| compound | space group | method | remark | highest optical phonon frequency at Γ [cm⁻¹] |
|---|---|---|---|---|
| Hg₂Zn₂S₃Se | P3m1 | Stillinger-Weber (force field) | without LO-TO splitting | 428 |
| ZnSnO₃ (zinc metastannate) | C2/m | LDA | without LO-TO splitting | 683 |
| CaMgC₄ | Cm | PBE | without LO-TO splitting | 1881 |
| CrNi₃ | P-6m2 | MEAM (force field) | without LO-TO splitting | 281 |